First-principles data

## Ba26LuO26N (Fm-3m)
fully quasi-harmonic phonons in HSE06 (with r²SCAN's k-mesh correction) results
directionally averaged coefficient of linear thermal expansion at room temperature from HSE06 within the full quasiharmonic approximation: 18.2 ×10⁻⁶ K⁻¹

## Zn₆BiIO₁₂ (R3̄)
fully quasi-harmonic phonons in HSE06 (with r²SCAN's k-mesh correction) results
directionally averaged coefficient of linear thermal expansion at room temperature from HSE06 within the full quasiharmonic approximation: 7.9 ×10⁻⁶ K⁻¹

## ZrCuNS (R3̄m)
fully quasi-harmonic phonons in HSE06 (with r²SCAN's k-mesh correction) results
directionally averaged coefficient of linear thermal expansion at room temperature from HSE06 within the full quasiharmonic approximation: 12.8 ×10⁻⁶ K⁻¹